Q: What does anisotropic Eliashberg theory in PBEsol give for BiNiTe in P213?
A: The anisotropic Eliashberg T_c is 0.0 K.

Q: What does anisotropic Eliashberg theory in PBEsol give for Heusler Cu2ZrAl?
A: The anisotropic Eliashberg T_c is 0.1 K.

Q: What does anisotropic Eliashberg theory in PBEsol give for TcIrB4 in Pmm2, no. 25?
A: The anisotropic Eliashberg T_c is 6.7 K.

Task: estimate the anisotropic Eliashberg theory in PBEsol result for SrMo2N2 in R-3m, no. 166.
Answer: anisotropic Eliashberg T_c 9.7 K

Q: What does anisotropic Eliashberg theory in PBEsol give for RbBa2O in Cmme, no. 67?
A: The anisotropic Eliashberg T_c is 0.0 K.

Q: What does anisotropic Eliashberg theory in PBEsol give for ZrGe3 in Cmcm, no. 63?
A: The anisotropic Eliashberg T_c is 0.2 K.

Task: estimate the anisotropic Eliashberg theory in PBEsol result for Ti3O in P-31m.
Answer: anisotropic Eliashberg T_c 1.4 K

Q: What does anisotropic Eliashberg theory in PBEsol give for LiPd2H in I4/mmm, no. 139?
A: The anisotropic Eliashberg T_c is 0.0 K.

Q: What does anisotropic Eliashberg theory in PBEsol give for La2RhPtP2 in P-6m2, no. 187?
A: The anisotropic Eliashberg T_c is 0.8 K.

Q: What does anisotropic Eliashberg theory in PBEsol give for CuIn in P6/mmm?
A: The anisotropic Eliashberg T_c is 0.0 K.

Q: What does anisotropic Eliashberg theory in PBEsol give for ZrCoGeH in P4/nmm, no. 129?
A: The anisotropic Eliashberg T_c is 0.2 K.

Task: estimate the anisotropic Eliashberg theory in PBEsol result for InPb3 in Pm-3m, no. 221.
Answer: anisotropic Eliashberg T_c 4.9 K

Q: What does anisotropic Eliashberg theory in PBEsol give for CaLaBe2Si2 in P-3m1, no. 164?
A: The anisotropic Eliashberg T_c is 0.3 K.

Q: What does anisotropic Eliashberg theory in PBEsol give for SrCu in P63/mmc, no. 194?
A: The anisotropic Eliashberg T_c is 0.0 K.

Q: What does anisotropic Eliashberg theory in PBEsol give for ZrMo3Tc4 in Im-3m?
A: The anisotropic Eliashberg T_c is 10.8 K.

Q: What does anisotropic Eliashberg theory in PBEsol give for Ti3Ta2Mo2Zn in P4/mmm, no. 123?
A: The anisotropic Eliashberg T_c is 10.2 K.